First-principles data

an isolated pair of neutral Mo and Hf atoms, lowest electronic state found, head-on collision, by centre-of-mass energy by scalar-relativistic r²SCAN (remark: not checked against measurements; lacks spin-orbit coupling, which matters here) → r_min(E = 1 eV) 1.760 Å, r_min(E = 3 eV) 1.691 Å, r_min(E = 10 eV) 1.550 Å, r_min(E = 30 eV) 1.371 Å, r_min(E = 100 eV) 1.144 Å
polar orthorhombic (Pca21) ZrO₂, polar-phase (111) in-plane lattice, ε_∥ = +3%, this phase in its lowest-energy epitaxial orientation by DFT (r2SCAN) (remark: not checked against measurements) → ΔE relative to the polar Pca2_1 film 0.0 meV per formula unit
surface reaction CH₃NCH₂_ads → CH₃N_ads + CH₂_ads at the Ni/Si-terminated (111) surface of NiSi by r²SCAN+rVV10//rev-vdW-DF2 (remark: the same calculation in rev-vdW-DF2 missed its lab check) → activation energy (E_a) relative to the adsorbed reactant state 1.18 eV, E_TS relative to the gas-phase reactant -1.58 eV
non-crystalline In–Ga–Zn oxide with [In]:[Ga]:[Zn] = 1:2:1, Ga atom (bonded to 4 O; 3.42 Å from the defect) at an O vacancy holding one H (charge +1; as H on metal; the missing O was bonded to 3 In and 1 Ga; nearest metals In at 1.9 Å, In at 2.5 Å, In at 2.6 Å, Ga at 2.7 Å and Zn at 3.0 Å) by DFT (r2SCAN) (remark: not checked against measurements; a learned potential made the glass; includes a lasting rearrangement of the glass; without the cell's charged background, about 0.2 eV higher per unit of positive charge; with the core hole its sign may differ) → initial-state ΔBE(Ga 1s) vs. the Ga mean in the defect-free film -0.38 eV, change in the atom's initial-state Ga 1s binding energy on introducing the defect -0.29 eV
surface decomposition of CH₃N* to CH₂N* + H* on the Si termination of NbSi₂(101̄2) by r²SCAN+rVV10//rev-vdW-DF2 (remark: the same calculation in rev-vdW-DF2 missed its lab check; the surface itself rearranges) → activation energy (E_a) relative to the adsorbed reactant state 0.98 eV
interstitial Ir solute atom in organically modified silicate glass (SiCOH) with two methyl groups to every three Si, ε_F = E_g/2, referenced to the VBM by DD-PBE0 on r²SCAN geometries (remark: not checked against measurements; the glass is a bond-switching model) → q of the most stable charge state 1 e
Ru(0001) (clean surface), reaction Ru(chd)(CO)3 → Ru(chd)(CO)2* + CO* (Ru(chd)(CO)3 = tricarbonyl(1,3-cyclohexadiene)ruthenium) at a full inhibitor layer of 3-hexyne (bound by hexyne → C6H9* + ½ H2; 3.2 per nm²), less one molecule per cell,, 1.57 nm² supercell by r²SCAN+rVV10 (remark: not checked against measurements; other bonds change too; the inhibitors move aside, over an unknown barrier) → reaction energy to the adsorbed products, relative to the separated reactants -2.61 eV
gaseous Cu(CO)⁻, singlet, in loosely held pieces, anion of: carbonylcopper by ωB97M-V//ωB97X-D3(BJ) (remark: a ground state's spin is unsure) → electronic energy of the triplet state with respect to the singlet state 0.56 eV
amorphous In-Ga-Zn oxide (In:Ga:Zn = 5:1:6), O atom (bonded to 1 In and 3 Zn; 3.14 Å from the defect) at interstitial H (charge -1; as H on metal; nearest metals In at 1.8 Å, Zn at 2.2 Å, Zn at 2.5 Å, Zn at 3.2 Å and In at 3.3 Å) by DFT (r2SCAN) (remark: not checked against measurements; a learned potential made the glass; usually not the lowest form at this charge; without the cell's charged background, about 0.2 eV higher per unit of positive charge; with the core hole its sign may differ) → initial-state ΔBE(O 1s) vs. the O mean in the defect-free film -0.41 eV, change in the atom's initial-state O 1s binding energy on introducing the defect -0.15 eV
interstitial molecular N₂ in amorphous In-Ga-Zn-O with In:Ga:Zn of 1:4:1, E_F = E_CBM, with respect to N₂(g), site bordering a void, geometry at charge 0: N₂ molecule, both N atoms without metal bonds by hybrid DFT (HSE06) (remark: a learned potential made the glass; not checked against measurements; without dispersion; one site in one model) → ΔE_f (charge 0) 1.57 eV
diffusion of the Cu vacancy along the metastable form of the coincidence interface of Al-terminated θ-CuAl2(001) with N-terminated WC-type TaN(0001), 3:15 surface unit cells, twist angle 15°, in-plane strain in TaN of 0.1% and -3.7% by DFT (PBEsol) (remark: the same calculation in r2SCAN missed its lab check; an idealized interface; the clean interface may be only metastable; a lower structure may exist) → segregation energy relative to the same defect in bulk CuAl₂ (negative = favourable) -0.89 eV
amorphous InGaZnO₄ quenched at 3 K/ps, O atom (bonded to 3 In; 3.74 Å from the defect) at interstitial H (charge -1; as a hydroxyl; nearest metals Zn at 2.3 Å, Ga at 2.3 Å, In at 2.5 Å, Ga at 2.8 Å and In at 2.8 Å) by LAK on r²SCAN geometries (remark: such values missed their lab check; a learned potential made the glass; it may ionize in a larger cell; metals trap two of the electrons, and in HSE06 such forms are almost never as stable as charge +1) → ¹⁷O quadrupolar coupling constant C_Q 4.02 MHz